Simulation summary

According to DFT-LDA, Y substituting for Zn (site 4 of 4) in Cd3Zn4O7 [Cm] (1 in 8) has a calculated HOMO-LUMO gap of 0.000 eV.
At the MS1 level, a Mn atom occupying an Ag lattice site (Mn_Ag) in TiAg3NaTe4 [P-43m, No. 215] (1/12 substitution) (remark: doubtful) shows a calculated width of the largest electronic gap close to EF of 0.563 eV.